Calculated properties

amorphous InGaZnO4 (cooled at 270 K/ps), Ga atom (bonded to 4 O at 1.83 to 1.88 Å), defect-free, quenched sample 2 by r²SCAN with semicore states (remark: such values missed their lab check; a learned potential made the glass) -> ⁷¹Ga quadrupolar coupling constant C_Q -10.6 MHz